Calculations on Cs2TiS3 (space group Cmcm) with DFT-PBE yield an atomic volume of 32.1 Å³/atom.
With r²SCAN+rVV10, we obtain for Cu3BrCl2 (space group Imm2) (no spin) a calculated bandgap energy of 0.94 eV.
Calculations on cubic cesium silver manganese fluoride (CsAgMnF6) (space group F-43m) with r²SCAN+U yield a mass density of 4.36 g cm⁻³.
With r²SCAN+rVV10 with independent particles and HSE06's gap, we obtain for orthorhombic InSn2I4Cl (space group Fmm2) (gap: HSE06, wavelength: 589, thickness: 500) an independent-particle electronic dielectric constant of 7.15.
Calculations on Rb2TeO4 (space group I4/mmm) with DFT-HSE06 yield a calculated minimum vertical gap between the valence and conduction bands of 3.72 eV.
Calculations on monoclinic cesium cobalt iron selenide (Cs2CoFeSe4) (space group C2) with r²SCAN+rVV10 yield a total magnetic moment per atom of 0.00 Bohr magnetons per atom.
With DFT-PBE, we obtain for tetragonal Sr-Ir-Zn compound Sr3Ir4Zn8 (space group I4/mmm) a mass density of 8.50 g cm⁻³, an energy relative to the most stable decomposition products of -23 meV atom⁻¹, a cohesive energy (E_coh) of 3.13 eV atom⁻¹ and a density of states at the Fermi level of 0.37 per eV per atom.
Calculations on monoclinic Cr(SO4)(OH) (space group C2/c) with DFT-PBE yield a formation enthalpy of -1.45 eV atom⁻¹.
Calculations on monoclinic platinum tin fluoride (PtSnF8) (space group C2/c) with DFT-r2SCAN yield a formation enthalpy of -2.01 eV atom⁻¹.
Calculations on orthorhombic calcium lutetium oxide (CaLu2O4) (space group Pnma) with DFT-r2SCAN yield a calculated bandgap energy of 4.04 eV.
With derived from G0W0 from HSE06, we obtain for monoclinic Sr2BN2(N3) (space group C2/m) (start: HSE06) a G₀W₀ quasiparticle gap opening relative to HSE06 of 1.17 eV.
Calculations on orthorhombic lithium cobalt oxide (Li2CoO3) (space group Cmc2_1) with r²SCAN+U yield an atomic volume of 10.6 Å³/atom.
With r²SCAN+U+rVV10, we obtain for monoclinic Cr(OH)F2·H2O (space group Cc) an atomic volume of 9.0 Å³/atom.
With DFT-HSE06, we obtain for triclinic Rb4MoO4(O2) (space group P1) a calculated bandgap energy of 2.79 eV.
Calculations on tetragonal tantalum nickel carbide (Ta3Ni6C2) (space group I4/mmm) with DFT-r2SCAN yield an atomic volume of 11.6 Å³/atom.
Calculations on hexagonal molybdenum trifluoride (MoF3) (space group P6_3/mcm) with r²SCAN+U yield a maximum local moment m_max of 1.76 μ_B, a magnetization of 0.00 T and an E(lowest non-FM order) − E(FM) of -33 meV per magnetic atom. When MoF3 (rhombohedral VF3 type, R-3c) is measured, the ordered moment is 3 μB (for Mo, approximate, neutron diffraction).